Simulation summary

Within GW (G₀W₀@PBE), FeAsS in P21/c is found to have a calculated band gap of 1.00 eV. Experiment gives FeAsS (P21/c) a band gap of 0.78 eV. Within PET-OMAD-S (machine-learned potential), Au$_2$In$_3$Sn in R3m is found to have a volume of 23.6 Å³ per atom. Within DFT (PBE), SnSi$_4$C$_5$ in R3m (biaxially strained by +4.5% in the (0001) plane) is found to have an energy relative to the unstrained cell of 63.53 meV/atom and a mean in-plane stress, positive in tension of 17.88 GPa. Cd$_2$HgF$_6$ in P$\bar{3}$m1 (biaxially strained by +3% in the (0001) plane) was studied in r2SCAN meta-GGA, where its lattice constant a equals 3.972 Å, its lattice constant c equals 9.103 Å, its density equals 7.200 g/cm³, its mean distance to the nearest neighbour equals 2.299 Å, its shortest distance from Cd to its first shell of neighbours equals 2.267 Å and its longest distance from Cd to its first shell of neighbours equals 2.400 Å. GeSiC$_2$ in P$\bar{6}$m2 (under uniaxial strain of -0.5% in the [0001] direction) was studied in PBEsol+D3(BJ)-ATM, where its hole mass (harmonic mean over directions) equals 0.494 m_e. Within r²SCAN+D3(BJ), GeS$_2$ in Ibam (biaxially strained by +1.2% in the (001) plane) is found to have a mean electron mass of 0.67 electron masses. Mn$_2$TiSnO$_6$ in R3 was studied in MACE-MPA-0 (machine-learned potential) (remark: without LO-TO splitting), where its top optical phonon equals 679 cm⁻¹. VTiNbO6 in Cm was studied in r2SCAN meta-GGA (remark: doubtful), where its hole mass (harmonic mean over directions) equals 3.103 m_e. W3MoS8 in Pmm2 was studied in PBE+D3(BJ), where its density equals 7.197 g/cm³, its mean distance to the nearest neighbour equals 2.404 Å, its lattice constant a equals 3.153 Å, its lattice constant b equals 12.11 Å, its lattice constant c equals 5.461 Å and its mean distance from the S site to its 3 nearest neighbours equals 2.405 Å. Within DFT (PBEsol), VNbMo$_2$ in P2/m is found to have a mean distance from the V site to its 8 nearest neighbours of 2.696 Å. Within PET-MAD-S 1.6 (machine-learned potential), Au$_2$In$_2$SeS$_3$ in C2 is found to have a volume of 25.1 Å³ per atom. YNbO$_4$ in P$\bar{4}$m2 was studied in B3LYP, where its calculated smallest direct gap equals 3.802 eV. Measurements on YNbO4 (C2/c) find an optical gap of 4.3 eV (luminescence excitation spectrum).